Calculated properties

Formula, Symmetry, Case, Theory, Result
Mn₂PtGe, P4/mmm, -1.2% uniaxial strain parallel to [100], PBEsol, density of states N(E) averaged over approximately E_F ± 0.2 eV 0.730 states/eV per atom; average v_F 2.721 10⁵ m/s; spin polarization near the Fermi level -6.47 %; largest on-site spin moment 2.532 Bohr magnetons; strain energy 0.794 meV/atom; uniaxial stress σ (positive in tension) -1.705 GPa
Cs2O8IBr, I-4m2, +1% biaxial strain in the (001) plane, HSE06, theoretical direct band gap 4.643 eV